DFT results

Zn3AuMg2 in R-3m by r²SCAN → mean density of states in a window of roughly ±0.2 eV centred on EF 0.250 states/eV per atom
Y4La in I4/m by r²SCAN → mean density of states in a window of roughly ±0.2 eV centred on EF 1.627 states/eV per atom, GH 16.78 GPa, modulus of elasticity (Hill average) 43.47 GPa, E − E(R-3m) 9.75 meV/atom, VRH Poisson's ratio 0.295, polycrystalline P-wave velocity 3.465 km s⁻¹
Sn4La5 in C2/m by HSE06 → mean density of states in a window of roughly ±0.2 eV centred on EF 0.531 states/eV per atom
RuPt in P4/mmm, +2.25% shear strain between [001] and [100] by vdW-DF-C09 → mean density of states in a window of roughly ±0.2 eV centred on EF 1.369 states/eV per atom, ⟨vF⟩ 4.746 10⁵ m/s, strain-induced change in total energy 4.952 meV/atom, shear stress component 4.769 GPa
Ga4Nb3Ti in Pmm2, +3% biaxial strain in the (001) plane, other dimensions held by r²SCAN → mean density of states in a window of roughly ±0.2 eV centred on EF 0.441 states/eV per atom, strain-induced change in total energy 31.23 meV/atom, average in-plane stress (tensile positive) 9.429 GPa
Mg5Cd in P-62m by HSE06 → mean density of states in a window of roughly ±0.2 eV centred on EF 0.278 states/eV per atom
ZrMo7 in P4/mmm by r²SCAN → mean density of states in a window of roughly ±0.2 eV centred on EF 0.501 states/eV per atom
BiIn2Cu in R3m, at 3 GPa by r²SCAN → mean density of states in a window of roughly ±0.2 eV centred on EF 0.402 states/eV per atom, ⟨vF⟩ 9.655 10⁵ m/s
AlPt3 in Pm-3m, -2% biaxial strain in the (111) plane by v2-sregTM → mean density of states in a window of roughly ±0.2 eV centred on EF 0.645 states/eV per atom, ⟨vF⟩ 3.901 10⁵ m/s
Ce5P4S in Immm by PBEsol+U+SOC → mean density of states in a window of roughly ±0.2 eV centred on EF 3.205 states/eV per atom, maximum spin magnetic moment on a single atom 0.376 Bohr magnetons, maximum on-site orbital magnetic moment (absolute value) 0.414 Bohr magnetons
ZrHf3P4 in P3m1 by MS2 → mean density of states in a window of roughly ±0.2 eV centred on EF 0.265 states/eV per atom
Mo4Ti5 in P-3m1, -1.2% biaxial strain in the (10-10) plane by r²SCAN → mean density of states in a window of roughly ±0.2 eV centred on EF 1.073 states/eV per atom, strain-induced change in total energy 3.489 meV/atom, average in-plane stress (tensile positive) -2.936 GPa
niobium diboride (NbB2) in P6/mmm, on the lattice of WB2 by LDA → mean density of states in a window of roughly ±0.2 eV centred on EF 0.339 states/eV per atom, ⟨vF⟩ 8.606 10⁵ m/s
Pt3CuAu2La2 in Cm, +1.2% biaxial strain in the (001) plane by r²SCAN (remark: doubtful) → mean density of states in a window of roughly ±0.2 eV centred on EF 0.295 states/eV per atom
InB3P4 in P3m1 by SOGGA → mean density of states in a window of roughly ±0.2 eV centred on EF 0.175 states/eV per atom
MnFe2Pb3 in Cmmm by PBEsol+SOC → mean density of states in a window of roughly ±0.2 eV centred on EF 0.790 states/eV per atom, maximum spin magnetic moment on a single atom 3.231 Bohr magnetons, maximum on-site orbital magnetic moment (absolute value) 0.090 Bohr magnetons